DFT results

When ordered Hg₀.₂₅Mg₀.₇₅S₀.₅Se₀.₅ (P3m1, #156) is calculated with DFT (PBEsol), the mean electron effective mass is 0.15 electron masses.
When TiNb₄VN₆ (Pmm2, #25) is calculated with DFT (r2SCAN), the longest distance from V to its first shell of neighbours is 2.194 Å.